Simulation summary

Formula  Symmetry  Case  Theory  Remark  σ_abs at the first S K-edge XAS peak (BSE) [Mb]
Cu2In2MgS5  C2221, orthorhombic  element: S  the Bethe-Salpeter equation for an X-ray absorption spectrum (on r2SCAN's bands)  at one of S's 3 sites  0.28